DFT results

[r²SCAN] GaGeS (space group R-3m): net moment = 0.00 μB per atom
[r²SCAN+rVV10] ordered Zr0.5Ti0.5S2 (space group P2/m): net moment = 0.00 μB per atom
[r²SCAN] Cd4Cu4Ca3 (space group I-43m): net moment = 0.00 μB per atom
[GGA-PBEsol] CaPd2Sn2 (space group P-4m2): net moment = 0.00 μB per atom
[r²SCAN+rVV10] LiZn2 (space group P63/mmc): net moment = 0.00 μB per atom
[r²SCAN+rVV10] SnCrTlS4 (space group Pm): net moment = 0.00 μB per atom
[r²SCAN] RhPtO2 (space group R-3m): net moment = 0.00 μB per atom
[HSE06+D3] AsSBr (space group Ama2): net moment = 0.00 μB per atom
[GGA-PBEsol] CdCu2La2 (space group P4/mbm): net moment = 0.00 μB per atom
[r²SCAN+rVV10] K2Te (space group Fm-3m): net moment = 0.00 μB per atom
[r²SCAN+U] AlCoSm2O6 (space group R-3) (remark: 4f moments left out): net moment = 0.00 μB per atom
[r²SCAN] ordered Cs0.5Li0.5Sn (space group R-3m): net moment = 0.00 μB per atom
[r²SCAN] K2SrIr (space group P-3m1) (remark: the magnetic order is undecided): net moment = 0.00 μB per atom
[GGA-PBEsol] Be2PtSrSi (space group I4mm): net moment = 0.00 μB per atom
[r²SCAN+rVV10] HgNa2SiTe4 (space group I-42m): net moment = 0.00 μB per atom
[r²SCAN] MoPrC2 (space group Pnma) (remark: 4f moments left out): net moment = 0.00 μB per atom
[r²SCAN] LaKF4 (space group Cm): net moment = 0.00 μB per atom
[r²SCAN] UCs2O2Cl4 (space group C2/m): net moment = 0.00 μB per atom
[r²SCAN] PdB (space group Cmcm): net moment = 0.00 μB per atom
[GGA-PBEsol] Al3Ga2Pt3Si (space group Imm2): net moment = 0.00 μB per atom
[r²SCAN] Fe2Ge (space group Pbcm): net moment = 1.37 μB per atom
[r²SCAN] Ti16Nd8Li6O47 (space group Pm) (remark: 4f moments left out): net moment = 0.00 μB per atom
[r²SCAN] YNbCo4B4 (space group P4/mmm): net moment = 0.00 μB per atom
[r²SCAN+U] VTiLi2O4 (space group P2/m) (remark: the magnetic order is undecided): net moment = 0.00 μB per atom
[r²SCAN] Chevrel phase Mo6NaS8: net moment = 0.00 μB per atom
[r²SCAN+rVV10] hexagonal tungsten bronze W3KO9 (space group P6/mmm): net moment = 0.00 μB per atom
[r²SCAN+rVV10] La3MnBi5 (space group P63/mcm): net moment = 0.43 μB per atom
[r²SCAN+rVV10] NaKAs2H4 (space group C2/c): net moment = 0.00 μB per atom
[r²SCAN] FeThAsN (space group P4/nmm): net moment = 0.00 μB per atom
[HSE] Cu2SiSe3 (space group Cc): net moment = 0.00 μB per atom
[r²SCAN] Nb2SrS4 (space group Imm2): net moment = 0.00 μB per atom
[r²SCAN+rVV10] LiAgNb2O6 (space group R3): net moment = 0.00 μB per atom